DFT results

La3 Pt4 Sb4 [Immm] by DFT (r2SCAN) => absorption cross section per unit volume of a small sphere in water from 400 to 700 nm 15 μm²/μm³, absorption cross section per unit volume of a small sphere in water from 700 to 1350 nm 5.6 μm²/μm³
Al3 Ir2 La2 [C2/m] by DFT (r2SCAN) => absorption cross section per unit volume of a small sphere in water from 400 to 700 nm 17 μm²/μm³, absorption cross section per unit volume of a small sphere in water from 700 to 1350 nm 6.1 μm²/μm³
C2 Ga1 Hf4 S1 [P-6m2] by DFT (r2SCAN) => absorption cross section per unit volume of a small sphere in water from 400 to 700 nm 17 μm²/μm³, absorption cross section per unit volume of a small sphere in water from 700 to 1350 nm 5.3 μm²/μm³
Au3 Cu4 Zn4 [Immm] by DFT (r2SCAN) => absorption cross section per unit volume of a small sphere in water from 400 to 700 nm 27 μm²/μm³, absorption cross section per unit volume of a small sphere in water from 700 to 1350 nm 1.3 μm²/μm³
Zr2Zn3 [P4/mbm] by DFT (r2SCAN) => absorption cross section per unit volume of a small sphere in water from 400 to 700 nm 17 μm²/μm³, absorption cross section per unit volume of a small sphere in water from 700 to 1350 nm 4.2 μm²/μm³
CrB [Cmcm] by DFT (r2SCAN) => absorption cross section per unit volume of a small sphere in water from 400 to 700 nm 16 μm²/μm³, absorption cross section per unit volume of a small sphere in water from 700 to 1350 nm 4.2 μm²/μm³
Pd5Te [Cmmm] by DFT (r2SCAN) => absorption cross section per unit volume of a small sphere in water from 400 to 700 nm 17 μm²/μm³, absorption cross section per unit volume of a small sphere in water from 700 to 1350 nm 4.2 μm²/μm³
Ce3UO8 [R-3m] by r2SCAN+U => absorption cross section per unit volume of a small sphere in water from 400 to 700 nm 2.8 μm²/μm³, absorption cross section per unit volume of a small sphere in water from 700 to 1350 nm 0.78 μm²/μm³
Al1 In1 La2 Ni2 [Cm] by DFT (r2SCAN) => absorption cross section per unit volume of a small sphere in water from 400 to 700 nm 15 μm²/μm³, absorption cross section per unit volume of a small sphere in water from 700 to 1350 nm 5.2 μm²/μm³
In3 Pd7 [C2/m] by DFT (r2SCAN) => absorption cross section per unit volume of a small sphere in water from 400 to 700 nm 20 μm²/μm³, absorption cross section per unit volume of a small sphere in water from 700 to 1350 nm 4.2 μm²/μm³
SrIr2GaSn [P4/nmm] by DFT (r2SCAN) => absorption cross section per unit volume of a small sphere in water from 400 to 700 nm 19 μm²/μm³, absorption cross section per unit volume of a small sphere in water from 700 to 1350 nm 5.6 μm²/μm³
Au1 C1 Cu1 Sc2 [P4/mmm] by DFT (r2SCAN) => absorption cross section per unit volume of a small sphere in water from 400 to 700 nm 22 μm²/μm³, absorption cross section per unit volume of a small sphere in water from 700 to 1350 nm 9.1 μm²/μm³
HfNb2Pd9 [I4/mmm] by DFT (r2SCAN) => absorption cross section per unit volume of a small sphere in water from 400 to 700 nm 7.3 μm²/μm³, absorption cross section per unit volume of a small sphere in water from 700 to 1350 nm 3.5 μm²/μm³
Cu1 Rh1 [P4/nmm] by DFT (r2SCAN) => absorption cross section per unit volume of a small sphere in water from 400 to 700 nm 10 μm²/μm³, absorption cross section per unit volume of a small sphere in water from 700 to 1350 nm 2.4 μm²/μm³
Mg4NiZn3 [P4/mmm] by DFT (r2SCAN) => absorption cross section per unit volume of a small sphere in water from 400 to 700 nm 9.9 μm²/μm³, absorption cross section per unit volume of a small sphere in water from 700 to 1350 nm 1.9 μm²/μm³
Ga4 Nb1 Rh5 [P4/mmm] by DFT (r2SCAN) => absorption cross section per unit volume of a small sphere in water from 400 to 700 nm 14 μm²/μm³, absorption cross section per unit volume of a small sphere in water from 700 to 1350 nm 4.9 μm²/μm³
Bi5 Pt1 [Cm] by r2SCAN+rVV10 => absorption cross section per unit volume of a small sphere in water from 400 to 700 nm 11 μm²/μm³, absorption cross section per unit volume of a small sphere in water from 700 to 1350 nm 3.0 μm²/μm³
CsCl-type MnHg [Pm-3m] by DFT (r2SCAN) => absorption cross section per unit volume of a small sphere in water from 400 to 700 nm 16 μm²/μm³, absorption cross section per unit volume of a small sphere in water from 700 to 1350 nm 5.2 μm²/μm³
Nb1 Ti1 Zr2 [Fm-3m] by DFT (r2SCAN) => absorption cross section per unit volume of a small sphere in water from 400 to 700 nm 16 μm²/μm³, absorption cross section per unit volume of a small sphere in water from 700 to 1350 nm 5.9 μm²/μm³
Mo1 Ta2 W4 [R-3m] by DFT (r2SCAN) => absorption cross section per unit volume of a small sphere in water from 400 to 700 nm 11 μm²/μm³, absorption cross section per unit volume of a small sphere in water from 700 to 1350 nm 4.1 μm²/μm³
Bi1 La2 Pt4 Sb3 [P-4m2] by DFT (r2SCAN) => absorption cross section per unit volume of a small sphere in water from 400 to 700 nm 18 μm²/μm³, absorption cross section per unit volume of a small sphere in water from 700 to 1350 nm 6.9 μm²/μm³
Cu1 N2 Zr4 [Cmcm] by DFT (r2SCAN) => absorption cross section per unit volume of a small sphere in water from 400 to 700 nm 17 μm²/μm³, absorption cross section per unit volume of a small sphere in water from 700 to 1350 nm 5.5 μm²/μm³
Sc5GeBi4 [I4/m] by r2SCAN+rVV10 => absorption cross section per unit volume of a small sphere in water from 400 to 700 nm 13 μm²/μm³, absorption cross section per unit volume of a small sphere in water from 700 to 1350 nm 6.8 μm²/μm³
Al2 Mg1 Pd2 Zr1 [P-3m1] by DFT (r2SCAN) => absorption cross section per unit volume of a small sphere in water from 400 to 700 nm 18 μm²/μm³, absorption cross section per unit volume of a small sphere in water from 700 to 1350 nm 7.9 μm²/μm³
Ca1 Sc2 Se3 [Immm] by DFT (r2SCAN) => absorption cross section per unit volume of a small sphere in water from 400 to 700 nm 14 μm²/μm³, absorption cross section per unit volume of a small sphere in water from 700 to 1350 nm 28 μm²/μm³
As2 Nb1 Si2 Ta1 [P4mm] by DFT (r2SCAN) => absorption cross section per unit volume of a small sphere in water from 400 to 700 nm 6.5 μm²/μm³, absorption cross section per unit volume of a small sphere in water from 700 to 1350 nm 3.7 μm²/μm³
Cu1 Ni9 Zn2 [P4/mmm] by DFT (r2SCAN) => absorption cross section per unit volume of a small sphere in water from 400 to 700 nm 19 μm²/μm³, absorption cross section per unit volume of a small sphere in water from 700 to 1350 nm 3.7 μm²/μm³
Au3 Ga6 Sr2 [P-62m] by DFT (r2SCAN) => absorption cross section per unit volume of a small sphere in water from 400 to 700 nm 18 μm²/μm³, absorption cross section per unit volume of a small sphere in water from 700 to 1350 nm 4.3 μm²/μm³
Ba2 Ge1 Si3 Zn4 [P-4m2] by DFT (r2SCAN) => absorption cross section per unit volume of a small sphere in water from 400 to 700 nm 11 μm²/μm³, absorption cross section per unit volume of a small sphere in water from 700 to 1350 nm 6.9 μm²/μm³
Pd2Au5Zn5 [C2/m] by DFT (r2SCAN) => absorption cross section per unit volume of a small sphere in water from 400 to 700 nm 24 μm²/μm³, absorption cross section per unit volume of a small sphere in water from 700 to 1350 nm 2.2 μm²/μm³
BaAuZn2Ga [Imm2] by DFT (r2SCAN) => absorption cross section per unit volume of a small sphere in water from 400 to 700 nm 24 μm²/μm³, absorption cross section per unit volume of a small sphere in water from 700 to 1350 nm 4.2 μm²/μm³
CaMgSn [Pnma] by DFT (r2SCAN) => absorption cross section per unit volume of a small sphere in water from 400 to 700 nm 9.4 μm²/μm³, absorption cross section per unit volume of a small sphere in water from 700 to 1350 nm 1.0 μm²/μm³